* tetragonal La₅Cu₄P₄O₄Cl₂ (I4/mmm), r2SCAN structure: r2SCAN ρλ along the a axis at constant λ 35.2 ×10⁻¹⁶ Ω m², product of bulk resistivity and electron mean free path for current along c, with constant mean free path 8360 ×10⁻¹⁶ Ω m², ρλ product (constant mean free path, from the direction-averaged conductivity) 52.8 ×10⁻¹⁶ Ω m²
* L21 ScPd₂In, r2SCAN structure: PBEsol (remark: the lattice has imaginary phonons at 295 K in one or more functionals) ρλ at constant λ 9.98 ×10⁻¹⁶ Ω m²
* Pt5ZnAs (P4/mmm), r2SCAN structure: PBEsol ρλ along the a axis at constant λ 14.7 ×10⁻¹⁶ Ω m², product of bulk resistivity and electron mean free path for current along c, with constant mean free path 14.4 ×10⁻¹⁶ Ω m², ρλ product (constant mean free path, from the direction-averaged conductivity) 14.6 ×10⁻¹⁶ Ω m²
* cubic Y₃Ni₆Ga₂ (Im3̄m), r2SCAN structure: r2SCAN+SOC ρλ at constant λ 25.7 ×10⁻¹⁶ Ω m²